Calculated properties

| crystal | space group | system | method | remark | S at carrier concentration 1e+18 cm⁻³ and T = 600 K [uV/K] | S at carrier concentration 1e+19 cm⁻³ and T = 600 K [uV/K] | S at carrier concentration 1e+20 cm⁻³ and T = 600 K [uV/K] | S at carrier concentration 1e+21 cm⁻³ and T = 600 K [uV/K] |
|---|---|---|---|---|---|---|---|---|
| lithium triniobate | Cmcm, No. 63 | holes | HSE06 + SOC | The holes are so heavy that they may hop rather than move in bands, which the calculation assumes | 789 | 591 | 392 | 193 |
| thallium vanadium sulfide | I-43m, No. 217 | holes | HSE06 + SOC | - | 812 | 614 | 416 | 220 |
| YAgC$_2$O$_6$ | C2/c, No. 15 | electron carriers | r2SCAN + SOC | - | -562 | -365 | -178 | -53 |
| C$_4$H$_{12}$F$_2$Ga$_2$N$_2$O$_8$P$_2$ | P-1, No. 2 | holes | HSE06 + SOC | The holes are so heavy that they may hop rather than move in bands, which the calculation assumes | 817 | 619 | 420 | 221 |
| LiErGe | P-62m | electrons | HSE06 | - | -34 | -36 | -53 | -27 |
| ScCuSeS | C2/m, No. 12 | electron carriers | r2SCAN + SOC | The undoped crystal's own electrons and holes change the coefficient by 10 μV/K or more up to 10¹⁸ per cm³ at 900 K, and the second set's often at heavier doping and lower temperature too. Those values hang on the gap, and on giving electrons and holes the same relaxation time. r2SCAN usually makes a gap too narrow. HSE06 gives these bands a gap of 1.63 eV | -684 | -486 | -290 | -117 |
| Th3P4-type Th$_3$Sb$_4$ | - | electron carriers | HSE06 + SOC | - | 14 | -25 | -105 | -65 |
| SnInCuS$_4$ thiospinel | Imma, No. 74 | electron carriers | HSE06 + SOC | - | -528 | -332 | -153 | -43 |